Crystal & System & Theory & Remark & Molecular ΔE$_{ads}$ (negative for binding) [eV] \\
\hline
a-SiO$_2$ with an OH site density of 4.1 sites/nm² & tricarbonyl(2,3-dimethylbutadiene)ruthenium adsorbed on a full inhibitor layer of acetic acid (bound by AcOH + OH* → C2H3O2* + H2O; 3.4 per nm²), less one molecule per cell,, lateral cell area: 1.45 nm² & r2SCAN+rVV10 & not checked against measurements; one patch of a glass that a learned potential made; the slab has a lower form & -0.74 \\